{"formula": "tetragonal Zn4As2Se", "sg": "No. 122", "xc": "hybrid DFT (HSE06)", "computed direct band gap [eV]": 1.82, "computed band gap including spin-orbit coupling [eV]": 1.77}
{"formula": "cubic Pa7Ca8TeF48", "sg": "No. 225", "xc": "DFT (PBEsol)", "density [g/cm^3]": 3.57, "E_hull (compound itself excluded from the hull) [meV atom⁻¹]": 118}
{"formula": "hexagonal Ga2Ni3Ge", "sg": "No. 187", "xc": "DFT (r2SCAN)", "modulus of elasticity in shear [GPa]": 76, "Young's modulus [GPa]": 195}
{"formula": "tetragonal Sn11Mg4Te16", "sg": "No. 123", "xc": "r2SCAN+rVV10", "modulus of elasticity in shear [GPa]": 23, "Young's modulus [GPa]": 60}
{"formula": "Al5Ti3O13", "sg": "P-1", "xc": "BEEF-vdW", "remark": "the magnetic order is undecided", "maximum local moment m_max [μB]": 0.26, "magnetisation μ_0M [T]": 0.00, "magnitude of the spin polarisation P at the Fermi energy [%]": 97, "lowest energy among non-FM spin configurations, referenced to FM [meV per magnetic atom]": 0.0}
{"formula": "rhombohedral Sn4SF6", "sg": "No. 146", "xc": "DD-r2SCANH with spin-orbit coupling", "energy by which the lowest direct gap exceeds the band gap with the DD-r2SCANH functional [eV]": 0.23}
{"formula": "hexagonal WTaHf3Si3N", "sg": "No. 188", "xc": "DFT (r2SCAN)", "modulus of elasticity in shear [GPa]": 136, "Young's modulus [GPa]": 337}
{"formula": "rhombohedral CaZnC2O6", "sg": "No. 148", "xc": "DFT (r2SCAN)", "ΔE_f [eV/atom]": -2.00}
{"formula": "NdAsO4", "sg": "P21/c", "case": "(011) surface", "xc": "DFT (r2SCAN)", "remark": "4f levels left out", "E_vac − E_CBM (semilocal DFT) [eV]": 2.72, "ionisation energy I at the semilocal level [eV]": 7.75}
{"formula": "Ba4CaO5", "sg": "R-3m", "xc": "r2SCAN+rVV10", "volume [Å^3/atom]": 18.8}
{"formula": "orthorhombic AgAsSe", "sg": "No. 62", "xc": "r2SCAN+rVV10", "density [g/cm^3]": 5.78, "E_hull (compound itself excluded from the hull) [meV atom⁻¹]": 48, "energy of cohesion [eV/atom]": 3.04}
{"formula": "Mg11Zn4ScS16", "sg": "I4/mmm", "xc": "DFT (PBEsol)", "density [g/cm^3]": 3.29, "E_hull (compound itself excluded from the hull) [meV atom⁻¹]": 77, "DOS at the Fermi level [per eV per atom]": 0.05}